First-principles data

An In atom (bonded to 6 O; 3.85 Å from the defect) at an O vacancy (charge 0; the missing O was bonded to 2 Ga and 1 Zn; nearest metals Ga at 1.6 Å, Ga at 1.6 Å, Zn at 2.0 Å, Zn at 3.8 Å and In at 3.8 Å) in amorphous InGaZnO4 was studied in HSE06 on r2SCAN geometries (remark: such values missed their lab check, which had only other elements; a learned potential made the glass), where its ¹¹⁵In quadrupole coupling C_Q (eQV_zz/h) equals -243 MHz.